Computed values

BHBr2* → BHBr* + Br* on Mo(110) / harmonic transition-state theory on RPBE//rev-vdW-DF2 (remark: the saddle is mainly another motion than the bond's breaking) / log₁₀ of the forward rate constant kf (s⁻¹) at 200 °C: 12.0 / log₁₀ of the forward rate constant kf (s⁻¹) at 300 °C: 12.0 / log₁₀ of the forward rate constant kf (s⁻¹) at 400 °C: 12.1 / log10 kb (s⁻¹ per site, unit coverages) at 300 °C: 1.8 / log10 of the reaction probability per incident gas molecule at 300 °C: 0.0
surface reaction Ru(CH2CHCHCH2)* + O* ⟶ Ru(CH2CHCCH2)* + OH* on the Ru(10-15) slab / harmonic transition-state theory on RPBE//rev-vdW-DF2 / log10 of the site-normalized forward rate constant in s⁻¹ at unit coverages, 200 °C: -9.3 / log10 of the site-normalized forward rate constant in s⁻¹ at unit coverages, 300 °C: -5.4 / log10 of the site-normalized forward rate constant in s⁻¹ at unit coverages, 400 °C: -2.6 / log10 kb (s⁻¹ per site, unit coverages) at 300 °C: -0.6